| Compound | Space group | Case | Theory | Average surface energy of the two slab faces [J/m2] | Mean direction-averaged surface stress (tensile positive) [N/m] |
|---|---|---|---|---|---|
| Zr2CO (0001) | R3m | O-terminated, with Zr beneath and, on the other side, Zr-terminated, with C beneath | r²SCAN | 1.61 | -2.2 |